Simulation summary

amorphous phase of In-Ga-Zn-O with 4:2:3 cation stoichiometry, O atom (neighbours Zn at 1.95 Å (which has 4 O), Zn at 1.97 Å (5 O), In at 2.29 Å (6 O), In at 2.52 Å (5 O)), defect-free, quenched sample 4, 1 eV broadening, energy scale calibrated to ZnO's measured peak | r2SCAN with half a core hole (remark: not checked against measurements; a learned potential made the glass) | σ_peak (O K-edge absorption, 1st of 2 peaks) 0.87 Mb | O K-edge XAS peak cross-section (peak 2 of 2) 1.04 Mb
a-InGaZnO4 (cooling rate 3 K/ps), O atom (neighbours Ga at 1.78 Å (which has 4 O), Zn at 2.02 Å (4 O), In at 2.18 Å (5 O); 2.22 Å from the defect) at an O vacancy (charge +2; the missing O was bonded to 2 In and 1 Ga; nearest metals In at 2.5 Å, In at 2.6 Å, Ga at 2.6 Å, Ga at 3.2 Å and Zn at 3.2 Å), 1 eV broadening, energy scale calibrated to ZnO's measured peak | r2SCAN with half a core hole (remark: not checked against measurements; a learned potential made the glass) | σ_peak (O K-edge absorption, 1st of 3 peaks) 0.98 Mb | O K-edge XAS peak cross-section (peak 2 of 3) 1.00 Mb | photoabsorption cross-section σ at the 3rd of 3 O K-edge peaks 0.56 Mb
amorphous phase of In-Ga-Zn-O with 1:2:1 cation stoichiometry, O atom (neighbours Ga at 1.86 Å (which has 4 O), Ga at 1.91 Å (4 O), In at 2.14 Å (5 O)), defect-free, quenched sample 4, 1 eV broadening, energy scale calibrated to ZnO's measured peak | r2SCAN with half a core hole (remark: not checked against measurements; a learned potential made the glass) | σ_peak (O K-edge absorption, 1st of 3 peaks) 1.10 Mb | O K-edge XAS peak cross-section (peak 2 of 3) 1.08 Mb | photoabsorption cross-section σ at the 3rd of 3 O K-edge peaks 0.49 Mb
amorphous phase of In-Ga-Zn-O with 10:1:1 cation stoichiometry, O atom (neighbours In at 2.13 Å (which has 5 O), In at 2.14 Å (5 O), In at 2.16 Å (5 O), In at 2.22 Å (6 O)), defect-free, quenched sample 3, rearranged to a lower form, 1 eV broadening, energy scale calibrated to ZnO's measured peak | LAK with a full core hole on r2SCAN geometries (remark: not checked against measurements; a learned potential made the glass) | σ_peak (O K-edge absorption, 1st of 4 peaks) 0.92 Mb | O K-edge XAS peak cross-section (peak 2 of 4) 0.66 Mb | photoabsorption cross-section σ at the 3rd of 4 O K-edge peaks 0.60 Mb | O K-edge absorption cross section at the 4th of 4 peaks 0.43 Mb
amorphous In-Ga-Zn oxide (In:Ga:Zn = 4:1:1), O atom (neighbours In at 2.06 Å (which has 6 O), In at 2.07 Å (5 O), In at 2.18 Å (6 O)), defect-free, quenched sample 1, 1 eV broadening, energy scale calibrated to ZnO's measured peak | LAK with a full core hole on r2SCAN geometries (remark: not checked against measurements; a learned potential made the glass) | σ_peak (O K-edge absorption, 1st of 3 peaks) 0.99 Mb | O K-edge XAS peak cross-section (peak 2 of 3) 0.67 Mb | photoabsorption cross-section σ at the 3rd of 3 O K-edge peaks 0.50 Mb
amorphous phase of In-Ga-Zn-O with 1:1:4 cation stoichiometry, O atom (neighbours Zn at 1.98 Å (which has 4 O), Zn at 1.98 Å (4 O), Zn at 2.04 Å (5 O), In at 2.27 Å (6 O)), defect-free, quenched sample 4, 1 eV broadening, energy scale calibrated to ZnO's measured peak | LAK with a full core hole on r2SCAN geometries (remark: not checked against measurements; a learned potential made the glass) | σ_peak (O K-edge absorption, 1st of 3 peaks) 1.03 Mb | O K-edge XAS peak cross-section (peak 2 of 3) 0.85 Mb | photoabsorption cross-section σ at the 3rd of 3 O K-edge peaks 0.53 Mb
amorphous phase of In-Ga-Zn-O with 3:1:1 cation stoichiometry, O atom (neighbours Zn at 2.00 Å (which has 4 O), In at 2.10 Å (5 O), In at 2.16 Å (6 O), In at 2.53 Å (6 O)), defect-free, quenched sample 4, 1 eV broadening, energy scale calibrated to ZnO's measured peak | r2SCAN with a full core hole (remark: not checked against measurements; a learned potential made the glass) | σ_peak (O K-edge absorption, 1st of 3 peaks) 1.21 Mb | O K-edge XAS peak cross-section (peak 2 of 3) 0.81 Mb | photoabsorption cross-section σ at the 3rd of 3 O K-edge peaks 0.47 Mb
amorphous oxide of In and Ga in the atomic ratio 1:1, O atom (neighbours Ga at 1.84 Å (which has 4 O), Ga at 1.84 Å (4 O), In at 2.08 Å (5 O)), defect-free, quenched sample 4, 1 eV broadening, energy scale calibrated to ZnO's measured peak | r2SCAN with a full core hole (remark: not checked against measurements; a learned potential made the glass) | σ_peak (O K-edge absorption, 1st of 2 peaks) 1.22 Mb | O K-edge XAS peak cross-section (peak 2 of 2) 0.79 Mb
amorphous In-Ga-Zn oxide (In:Ga:Zn = 2:2:1), O atom (of a hydroxyl; neighbours Zn at 1.99 Å (which has 4 O), In at 2.17 Å (5 O), In at 2.59 Å (6 O); H at 1.010 Å; 1.01 Å from the defect) at interstitial H (charge +1; as a hydroxyl; nearest metals Zn at 2.4 Å, In at 2.6 Å, In at 2.7 Å, Zn at 2.8 Å and Ga at 2.9 Å), 1 eV broadening, energy scale calibrated to ZnO's measured peak | r2SCAN with a full core hole (remark: not checked against measurements; a learned potential made the glass) | σ_peak (O K-edge absorption, 1st of 3 peaks) 0.75 Mb | O K-edge XAS peak cross-section (peak 2 of 3) 1.50 Mb | photoabsorption cross-section σ at the 3rd of 3 O K-edge peaks 0.49 Mb
amorphous phase of In-Ga-Zn-O with 1:1:2 cation stoichiometry, O atom (neighbours Zn at 1.94 Å (which has 4 O), Zn at 2.10 Å (5 O), In at 2.18 Å (5 O), In at 2.30 Å (6 O)), defect-free, quenched sample 3, 1 eV broadening, energy scale calibrated to ZnO's measured peak | r2SCAN with a full core hole (remark: not checked against measurements; a learned potential made the glass) | σ_peak (O K-edge absorption, 1st of 2 peaks) 0.78 Mb | O K-edge XAS peak cross-section (peak 2 of 2) 1.17 Mb
amorphous phase of In-Ga-Zn-O with 5:1:6 cation stoichiometry, O atom (neighbours In at 2.09 Å (which has 5 O), In at 2.18 Å (6 O), In at 2.21 Å (5 O), Zn at 2.25 Å (4 O)), defect-free, quenched sample 3, rearranged to a lower form, 1 eV broadening, energy scale calibrated to ZnO's measured peak | LAK with a full core hole on r2SCAN geometries (remark: not checked against measurements; a learned potential made the glass) | σ_peak (O K-edge absorption, 1st of 3 peaks) 1.13 Mb | O K-edge XAS peak cross-section (peak 2 of 3) 0.65 Mb | photoabsorption cross-section σ at the 3rd of 3 O K-edge peaks 0.37 Mb
amorphous phase of In-Ga-Zn-O with 1:3:2 cation stoichiometry, O atom (neighbours Ga at 1.82 Å (which has 4 O), Ga at 1.86 Å (5 O), In at 2.25 Å (6 O)), defect-free, quenched sample 1, 1 eV broadening, energy scale calibrated to ZnO's measured peak | r2SCAN with half a core hole (remark: not checked against measurements; a learned potential made the glass) | σ_peak (O K-edge absorption, 1st of 4 peaks) 1.10 Mb | O K-edge XAS peak cross-section (peak 2 of 4) 1.18 Mb | photoabsorption cross-section σ at the 3rd of 4 O K-edge peaks 0.79 Mb | O K-edge absorption cross section at the 4th of 4 peaks 0.41 Mb
amorphous Ga2O3, O atom (neighbours Ga at 1.92 Å (which has 5 O), Ga at 1.96 Å (3 O), Ga at 2.03 Å (5 O), Ga at 2.10 Å (5 O); 3.53 Å from the defect) at an O vacancy (charge 0; the missing O was bonded to 3 Ga; nearest metals Ga at 1.2 Å, Ga at 1.9 Å, Ga at 2.5 Å, Ga at 3.3 Å and Ga at 3.4 Å), 1 eV broadening, energy scale calibrated to ZnO's measured peak | r2SCAN with half a core hole (remark: not checked against measurements; a learned potential made the glass; includes a lasting rearrangement of the glass) | σ_peak (O K-edge absorption, 1st of 6 peaks) 1.01 Mb | O K-edge XAS peak cross-section (peak 2 of 6) 0.90 Mb | photoabsorption cross-section σ at the 3rd of 6 O K-edge peaks 0.82 Mb | O K-edge absorption cross section at the 4th of 6 peaks 1.22 Mb | O K-edge absorption cross section at the 5th of 6 peaks 0.52 Mb | O K-edge absorption cross section at the 6th of 6 peaks 0.50 Mb
amorphous phase of In-Ga-Zn-O with 3:1:2 cation stoichiometry, O atom (neighbours Zn at 1.95 Å (which has 4 O), Zn at 2.00 Å (5 O), In at 2.08 Å (5 O), Zn at 2.39 Å (5 O)), defect-free, quenched sample 1, 1 eV broadening, energy scale calibrated to ZnO's measured peak | LAK with a full core hole on r2SCAN geometries (remark: not checked against measurements; a learned potential made the glass) | σ_peak (O K-edge absorption, 1st of 4 peaks) 0.81 Mb | O K-edge XAS peak cross-section (peak 2 of 4) 0.76 Mb | photoabsorption cross-section σ at the 3rd of 4 O K-edge peaks 0.53 Mb | O K-edge absorption cross section at the 4th of 4 peaks 0.58 Mb
amorphous oxide of In and Zn in the atomic ratio 1:3, O atom (neighbours Zn at 1.95 Å (which has 4 O), Zn at 2.12 Å (4 O), In at 2.13 Å (5 O), In at 2.15 Å (5 O)), defect-free, quenched sample 3, 1 eV broadening, energy scale calibrated to ZnO's measured peak | r2SCAN with half a core hole (remark: not checked against measurements; a learned potential made the glass) | σ_peak (O K-edge absorption, 1st of 3 peaks) 0.97 Mb | O K-edge XAS peak cross-section (peak 2 of 3) 1.18 Mb | photoabsorption cross-section σ at the 3rd of 3 O K-edge peaks 0.47 Mb
amorphous phase of In-Ga-Zn-O with 2:1:1 cation stoichiometry, O atom (neighbours Ga at 1.87 Å (which has 5 O), In at 2.06 Å (6 O), In at 2.10 Å (5 O)), defect-free, quenched sample 3, 1 eV broadening, energy scale calibrated to ZnO's measured peak | r2SCAN with a full core hole (remark: not checked against measurements; a learned potential made the glass) | σ_peak (O K-edge absorption, 1st of 3 peaks) 0.77 Mb | O K-edge XAS peak cross-section (peak 2 of 3) 0.80 Mb | photoabsorption cross-section σ at the 3rd of 3 O K-edge peaks 0.88 Mb
amorphous In-Ga-Zn oxide (In:Ga:Zn = 2:1:2), O atom (neighbours Zn at 1.93 Å (which has 4 O), In at 2.07 Å (4 O), Zn at 2.14 Å (5 O), In at 2.55 Å (5 O)), defect-free, quenched sample 1, rearranged to a lower form, 1 eV broadening, energy scale calibrated to ZnO's measured peak | LAK with a full core hole on r2SCAN geometries (remark: not checked against measurements; a learned potential made the glass) | σ_peak (O K-edge absorption, 1st of 3 peaks) 0.98 Mb | O K-edge XAS peak cross-section (peak 2 of 3) 0.81 Mb | photoabsorption cross-section σ at the 3rd of 3 O K-edge peaks 0.34 Mb
amorphous oxide of In and Ga in the atomic ratio 3:1, O atom (of a hydroxyl; neighbours Ga at 1.91 Å (which has 4 O), In at 2.22 Å (6 O), In at 2.27 Å (6 O); H at 0.994 Å; 0.99 Å from the defect) at interstitial H (charge +1; as a hydroxyl; nearest metals Ga at 2.3 Å, In at 2.6 Å, In at 2.8 Å, In at 3.0 Å and In at 3.0 Å), 1 eV broadening, energy scale calibrated to ZnO's measured peak | LAK with a full core hole on r2SCAN geometries (remark: not checked against measurements; a learned potential made the glass) | σ_peak (O K-edge absorption, 1st of 2 peaks) 1.11 Mb | O K-edge XAS peak cross-section (peak 2 of 2) 1.52 Mb
amorphous phase of In-Ga-Zn-O with 1:3:6 cation stoichiometry, O atom (neighbours Ga at 1.89 Å (which has 4 O), Ga at 1.90 Å (4 O), Ga at 1.91 Å (4 O)), defect-free, quenched sample 4, 1 eV broadening, energy scale calibrated to ZnO's measured peak | LAK with a full core hole on r2SCAN geometries (remark: not checked against measurements; a learned potential made the glass) | σ_abs at the only O K-edge peak 1.23 Mb
amorphous In-Ga-Zn oxide (In:Ga:Zn = 5:1:3), O atom (neighbours In at 2.13 Å (which has 6 O), In at 2.25 Å (5 O), In at 2.28 Å (6 O), In at 2.30 Å (6 O)), defect-free, quenched sample 2, 1 eV broadening, energy scale calibrated to ZnO's measured peak | r2SCAN with half a core hole (remark: not checked against measurements; a learned potential made the glass) | σ_peak (O K-edge absorption, 1st of 3 peaks) 1.17 Mb | O K-edge XAS peak cross-section (peak 2 of 3) 1.02 Mb | photoabsorption cross-section σ at the 3rd of 3 O K-edge peaks 0.52 Mb